Calculated properties

PBE predicts that spinel Si3N4 (at 20 gigapascals) has an enthalpy relative to the I-43d structure of -112.9 meV/atom.